Task: estimate the rev-vdW-DF2 result for CH2C(C)OH* → CHC(C)OH* + H* on Cu(111) (remark: this method missed its lab check).
Answer: activation energy (Ea) relative to the adsorbed reactant state 1.39 eV

Task: estimate the RPBE//rev-vdW-DF2 result for the reaction NiO(EtCp)* → NiO* + (EtCp)* on Ni(111) (remark: the saddle has no imaginary mode on a rigid slab; close to its periodic image, so may depend on the cell's size; DFT didn't follow the whole path).
Answer: activation energy (Ea) relative to the adsorbed reactant state 1.32 eV

Q: What does optB88-vdW//rev-vdW-DF2 give for HCOOH* → HCOO* + H* on Ir(111) (remark: the same calculation in rev-vdW-DF2 missed its lab check)?
A: The activation energy (Ea) relative to the adsorbed reactant state is 0.37 eV and the transition-state level on the energy profile, with the gas-phase reactant as zero is -0.38 eV.

Task: estimate the optB88-vdW//rev-vdW-DF2 result for the decomposition of chemisorbed or physisorbed CH3CCHC to surface-bound CH2CCHC and H on Ni/Si-terminated NiSi(111) (remark: the same calculation in rev-vdW-DF2 missed its lab check).
Answer: activation energy (Ea) relative to the adsorbed reactant state 1.42 eV

Task: estimate the optB88-vdW//rev-vdW-DF2 result for the reaction MoI2* → MoI* + I* on Mo(110) precovered with 10.7 N per nm² (1.12 nm² cell) (remark: the same calculation in rev-vdW-DF2 missed its lab check on clean surfaces' barriers; the surface itself rearranges; the layer has a lower arrangement that the search missed; the barrier may be too high, as the path starts above the reactants' lowest state; the layer rearranges into a higher form than its reference, and a lower one may exist).
Answer: activation energy (Ea) relative to the adsorbed reactant state 1.57 eV

Task: estimate the optB88-vdW//rev-vdW-DF2 result for the reaction CCCCC* → CCCC* + C* on Al-terminated θ-CuAl2(001) (remark: the same calculation in rev-vdW-DF2 missed its lab check; the surface itself rearranges).
Answer: activation energy (Ea) relative to the adsorbed reactant state 1.74 eV

Q: What does optB88-vdW//rev-vdW-DF2 give for decomposition of surface-bound Ni(PF3) to Ni* and PF3* on Al/Ni-terminated NiAl (110) (remark: the same calculation in rev-vdW-DF2 missed its lab check; an earlier saddle may be higher; the saddle is mainly another motion than the bond's breaking)?
A: The activation energy (Ea) relative to the adsorbed reactant state is 0.85 eV.

Q: What does rev-vdW-DF2 give for the reaction SiF4* → SiF3* + F* on Si-terminated hexagonal MoSi2(10-11) (remark: this method missed its lab check)?
A: The activation energy (Ea) relative to the adsorbed reactant state is 0.97 eV and the transition-state level on the energy profile, with the gas-phase reactant as zero is 0.75 eV.